Calculated properties

rSCAN predicts that LaLuN$_2$ in P4/mmm, #123 has a highest zone-center phonon frequency of the computed cell of 429.2 1/cm.